First-principles data

With B2GP-PLYP-D3(BJ)//ωB97X-D3(BJ), we obtain for the gas-phase dissociative ionization e⁻ + HfF4(NMe3) → HfF3(NMe3)⁺ + F + 2 e⁻ (remark: not checked against measurements) a minimum energy thermochemically required for the reaction at 0 K of 12.34 eV.
Calculations on the reaction Al(N(CH3)2)(CH3)2* → Al(N(CH3)2)(CH3)* + CH3* on Al-terminated Al3Ta(110) with harmonic transition-state theory on RPBE//rev-vdW-DF2 (remark: an earlier saddle may be higher; no saddle was found on the path) yield a decadic logarithm of the forward rate coefficient in s⁻¹ at 200 °C of 13.0, a decadic logarithm of the forward rate coefficient in s⁻¹ at 300 °C of 13.1, a decadic logarithm of the forward rate coefficient in s⁻¹ at 400 °C of 13.1, a log10 of the reverse reaction rate per site in s⁻¹ at unit coverages and 300 °C of 10.3 and a log10 of the reaction probability per gas-surface collision at 300 °C of -1.2.
With RPBE//r2SCAN+rVV10, we obtain for the etch step *HfBr3 + HBr(g) → *HfBr3-Br + H (on 1 O) (HBr splitting its H-Br bond; once the site has reacted with 3 HBr) on pristine amorphous HfO2 surface (periodic surface cell, 1.19 nm² in area) (remark: not checked against measurements; a surface atom is also pulled from its site; one patch of a glass that a learned potential made; other bonds change too; the product isn't quite the equation's) an energy of reaction, separated reactants to product of -1.20 eV.
With transition-state theory with Eckart tunneling on ωB97M-V//ωB97X-D3(BJ), we obtain for the bimolecular gas-phase abstraction step SiH3 + ZrF4 → SiH3F + ZrF3 (remark: not checked against measurements) a log10 of the high-pressure-limit rate constant (cm³ molecule⁻¹ s⁻¹) at 100 °C of -18.0, a log10 of the high-pressure-limit rate constant (cm³ molecule⁻¹ s⁻¹) at 200 °C of -16.8, a log10 of the high-pressure-limit rate constant (cm³ molecule⁻¹ s⁻¹) at 300 °C of -16.1 and a log10 of the high-pressure-limit rate constant (cm³ molecule⁻¹ s⁻¹) at 400 °C of -15.5.
With transition-state theory on r2SCAN+rVV10, we obtain for the reaction GeH4(g) → GeH3* + H* (dissociative adsorption) at the two atoms of one dimer (bare Ge and bare Ge) on clean 2×1 surface of pseudomorphic Si0.75Ge0.25(001) with the Si in-plane lattice parameter (in-plane strain −1.0%) (slab model with a 2.36 nm² lateral cell) (remark: this method missed its lab check on barriers; one random arrangement of the alloy) a log10 of the rate in s⁻¹ per unoccupied site for gas-phase reactant at 1 Torr crossing the barrier at 400 °C of 1.1, a log10 of the rate in s⁻¹ per unoccupied site for gas-phase reactant at 1 Torr crossing the barrier at 600 °C of 1.7, a log10 of the rate in s⁻¹ per unoccupied site for gas-phase reactant at 1 Torr crossing the barrier at 800 °C of 2.0, a log10 of the rate in s⁻¹ per unoccupied site for gas-phase reactant at 1 Torr crossing the barrier at 1000 °C of 2.3, a log10 of the rate coefficient in s⁻¹ for crossing the barrier out of the adsorbed state at 400 °C of 7.8 and a log10 of the rate coefficient in s⁻¹ for crossing the barrier out of the adsorbed state at 600 °C of 8.9.
Calculations on the reaction O-H* + GaCl3 → O-GaCl2* + HCl at a full inhibitor layer of (dimethylamino)trimethylsilane (bound by SiMe3(NMe2) + H* → SiC3H9* + C2H7N; 2.7 per nm²) on amorphous Al2O3 with 7.2 OH per 100 Å² of surface (supercell area 1.11 nm², p_gas = 10 Pa) with transition-state theory on ωB97M-V//r2SCAN+rVV10 (remark: not checked against measurements; one patch of a glass that a learned potential made; the slab has a lower form; with estimated vibrations) yield a log10(net TOF / s⁻¹) at 150 °C, without competing reactions of -2.3, a log10(net TOF / s⁻¹) at 250 °C, without competing reactions of 0.5 and a log10(net TOF / s⁻¹) at 350 °C, without competing reactions of 0.7.
With DFT (r2SCAN), we obtain for the C–vacancy complex in platinum (Pt) (space group Fm-3m, No. 225) (C coordinated by 5 Pt) (remark: run without spin, though r2SCAN would give the crystal moments; rough, from a coarse k-mesh) a V_rel of 2.7 Å^3.
With transition-state theory on rev-vdW-DF2//r2SCAN+rVV10, we obtain for the reaction MoF6 → MoF5* + F* at a full inhibitor layer of acetylacetone (enol) (bound by Hacac → C5H7O2* + ½ H2; 3.4 per nm²) on clean TiN (100) facet (supercell area 1.78 nm², p_gas = 10 Pa) (remark: not checked against measurements; a product has no bond to the surface, and might desorb; each molecule is taken to wait as the bound ion; from a constrained structure, not a true saddle; its electronic state is in doubt; the adsorbed precursor is ionized, so this holds only at about one per cell; the product can fall back, so it assumes a further step that takes 1 s; the top may be a constrained point on the way into the layer; with estimated vibrations) a log10(net TOF / s⁻¹) at 250 °C, without competing reactions of -6.5, a log10(net TOF / s⁻¹) at 400 °C, without competing reactions of -2.7 and a log10(net TOF / s⁻¹) at 550 °C, without competing reactions of -1.9.